Simulation summary

r²SCAN+rVV10 predicts that the ligand transfer F* + ZrCl4 → Cl* + ZrFCl3, which hands Cl to a top Si atom (originally bonded to 3 O and 1 F) on alpha-cristobalite SiO₂ (101) surface bearing 4.9 F per square nanometre (in-plane supercell area: 1.63 nm2) (remark: not checked against measurements) has an adsorption energy before reaction (negative if bound) of -0.47 eV, a reaction energy (from the separated reactants to the separated products) of 0.34 eV, a reaction energy (from the separated reactants to the adsorbed products, before desorption) of -0.18 eV and a desorption energy of the gaseous product of 0.52 eV.
harmonic transition-state theory on RPBE//rev-vdW-DF2 gives the elementary step *SiBrI₂ → *SiI₂ + *Br on tetragonal-phase MoSi₂(110) with mixed Mo/Si termination a log10 of the forward rate constant in s⁻¹ (200 °C) of 9.2, a log10 of the forward rate constant in s⁻¹ (300 °C) of 9.8, a log10 of the forward rate constant in s⁻¹ (400 °C) of 10.1 and a log10 of the backward rate constant in s⁻¹ (300 °C, per site at unit coverages) of 9.9.
RPBE//r²SCAN+rVV10 gives the reaction S(g) → S(surface) on initially bare Nb(110), after adsorbing 19.6 S per nm² (0.92 nm² cell) (remark: r2SCAN+rVV10 missed its lab check; a rebuilt layer, which a real surface needn't reach) a mean reaction energy (from zero up to this coverage) of -4.88 eV.
r2SCAN predicts that Co on In's site in bixbyite In2O3 [Ia-3] (on the In site with 6 O neighbours at a mean 2.18 Å, net spin 3 μB at charge +1 and 4 μB at charge 0, in a metastable form at charge +1) (remark: a lower electronic state was found; the spin is unsure; such energies were too low in their lab check) has a vertical emission energy if radiative (electron capture at charge +1) of 0.11 eV.
r²SCAN+rVV10 predicts that a shorted capacitor of polar (Pca21) Hf0.5Zr0.5O2 (111) between Pt(111) electrodes (6 cation planes thick, ordered alloy, fcc Pt strained to fit the film, abrupt single-domain model, polarization counted from cubic fluorite, with Nb in place of all the outermost cations and 1/2 O added for each outermost cation at its top interface, polarized away from the top interface) (remark: not checked against measurements; an electrode reconstructed) has an out-of-plane polarization in the film's middle as a share of the bulk's of 109 %.
harmonic transition-state theory on rev-vdW-DF2 predicts that the reaction Pt(CH3)3(Cp)* → Pt(CH2)(CH3)2(Cp)* + H* on Si-terminated PtSi(011) (axes b < a < c) precovered with 3.8 CH3 per nm² (1.58 nm² cell) (remark: this method missed its lab check on clean surfaces' barriers; may be too fast, as any rise to the separated fragments isn't counted) has a log10 of the forward rate constant in s⁻¹ (200 °C) of -6.8, a log10 of the forward rate constant in s⁻¹ (300 °C) of -3.1, a log10 of the forward rate constant in s⁻¹ (400 °C) of -0.5 and a log10 of the reaction probability per collision from the gas (300 °C, if the layer doesn't block it) of -9.5.
r²SCAN-D4//ωB97X-D3(BJ) predicts that the gas-phase ligand exchange YCp3 + Al(CH3)3 → Y(CH3)Cp2 + Al(CH3)2Cp (remark: not checked against measurements) has a reaction enthalpy at 298 K of 115.5 kJ/mol.
PBEsol ΔSCF on r²SCAN geometries predicts that Lu on Hf's site in monoclinic HfO2 [P21/c] (charge -1, atom: Hf with 7 O at 2.03 to 2.25 Å, 3.3 Å from the defect) (remark: such values missed their lab check, which had only other elements; the frozen core may make Hf's shifts 10 to 20% too large) has a core-level Hf 4f binding-energy shift (relative to the perfect crystal) of -0.29 eV.
HSE06 (relaxed in HSE06) predicts that substitutional N at the O site in a-InGaZnO with In:Ga:Zn = 4:1:1 (average over sites) (remark: a learned potential made the glass; not checked against measurements, and a related check on crystals missed) has a transition level above valence band (+1/-1) of 1.78 eV.
PBEsol on HSE06 geometries predicts that K incorporated on the Al sublattice (KAl) in aluminium nitride (charge +1, spin 3/2, about C3v symmetry, nucleus: Al with 4 N at 1.86 to 1.91 Å, 1.91 Å from the atom with the most spin, mean of 3 alike) (remark: a state with opposed spins is lower; the ground state is unsure) has a quadrupole coupling eQVzz/h of ²⁷Al of 5.93 MHz and a net spin on the atom (in its Voronoi cell) of 0.003 electrons.
r2SCAN gives Hf₀.₂₅Zr₀.₇₅O₂ (polar orthorhombic Pca2₁) doped with Sr on 3.12% of the cation sublattice and charge-balanced by vacancies on 1.56% of O sites (stress-free, one Zr₂₄Hf₇SrO₆₃ SQS, homogeneous ferroelectric reversal, oxygen shifting across the cation planes via the Pbcm phase) (remark: not checked against measurements) a switching barrier of 146.5 meV per formula unit, an energy of the reversed state relative to the start, with the dopants left in place of 0.4 meV per formula unit and a spontaneous polarization (half the charge switched along c) of 66.0 μC/cm².
rev-vdW-DF2 on r²SCAN+rVV10 geometries predicts that Zr single atom on free-standing 1L 1T-PtSe₂ with one V_Pt (remark: not checked against measurements; may not be converged; the atom pulls one of the sheet's from its place; from below, a trap on the path costs more to leave; leaving the opening costs more) has a barrier to pass through the sheet from where it lands (from above) of 5.52 eV and a barrier to pass through the sheet from where it lands (from below) of 0.77 eV.